We ran DFT (r2SCAN) on PdRhNb2 [P4/mmm, No. 123] and found that its electrons per atom (filled shells, Nb 4d) is 4.2, its band centre from the Fermi level (filled shells, Nb 4d) is -2.36 eV, its electrons per atom (filled shells, Rh 4d) is 8.1, its band centre from the Fermi level (filled shells, Rh 4d) is -3.13 eV, its electrons per atom (filled shells, Pd 4d) is 9.2 and its band centre from the Fermi level (filled shells, Pd 4d) is -3.72 eV.

When ZnRh2Mg3 [Cmmm, No. 65] is calculated with DFT (r2SCAN) (remark: elastically unstable), the elastic constant (C44) is 82.2 GPa, the elastic constant (C55) is 78.9 GPa and the elastic constant (C66) is -4.5 GPa.

When L12 Pt3Cr is calculated with DFT (r2SCAN), the mean Bader charge (Cr) is 1.18 e and the mean Bader charge (Pt) is -0.39 e.

We ran DFT (r2SCAN) on Ru2SrGeP [I4mm, No. 107] and found that its energy of formation is -0.81 eV per atom.